DFT results

We ran HSE06 (partly with r2SCAN force constants) + T-matrix and Boltzmann transport on Br at the Ge position in zinc-blende Ge$_{0.5}$Si$_{0.5}$ [No. 216] (ordered structure, +1 charge state, defect concentration 1×10²⁰ cm⁻³, electron-phonon scattering neglected) (remark: the same calculation in r2SCAN missed its lab check on dopants that give free carriers; rough, as its electronic state depends on the k-points; the real, disordered material conducts heat much less well; rough, as an atom is too loosely held to be harmonic) and found that its avg. phonon-defect scattering rate (ΔIFC only, f = 0.5 THz) is 0.074 ns⁻¹, its avg. phonon-defect scattering rate (ΔIFC only, f = 1 THz) is 1.4 ns⁻¹, its avg. phonon-defect scattering rate (ΔIFC only, f = 1.5 THz) is 16 ns⁻¹, its avg. phonon-defect scattering rate (ΔIFC only, f = 2 THz) is 120 ns⁻¹, its avg. phonon-defect scattering rate (ΔIFC only, f = 3 THz) is 97 ns⁻¹ and its avg. phonon-defect scattering rate (ΔIFC only, f = 4 THz) is 100 ns⁻¹.